Computed values

Calculations on Al/Co-terminated CoAl(110) with adsorbed Al(CH₃)F with rev-vdW-DF2 yield a shortest bond from adsorbate Al to surface Co of 2.48 Å, a shortest bond from adsorbate Al to surface Al of 2.70 Å, a shortest bond from adsorbate F to surface Al of 1.95 Å, a Al-C bond length within the adsorbate of 1.95 Å, a C-H bond length within the adsorbate of 1.10 Å and a Al-F bond length within the adsorbate of 1.82 Å.